DFT results

Within transition-state theory on optB88-vdW//r2SCAN+rVV10, the reaction O-[C3H9Si]* + Ru(acac)2(CO)2 → O-Ru(acac)(CO)2* + [C3H9Si]acac (Ru(acac)2(CO)2 = bis(acetylacetonato)dicarbonylruthenium) at a full inhibitor layer of (dimethylamino)trimethylsilane (bound by SiMe3(NMe2) + H* → SiC3H9* + C2H7N; 2.8 per nm²), less one molecule per cell, on amorphous SiO₂ surface with an OH density of 4.1 nm⁻² (1.45 nm² cell, gas at 10 Pa) (remark: not checked against measurements; a higher saddle may lie on the way; crowded by its periodic images; one patch of a glass that a learned potential made; the slab has a lower form; with estimated vibrations) is found to have a base-10 logarithm of the unimolecular rate constant from the adsorbed state in s⁻¹ at 250 °C of -17.3.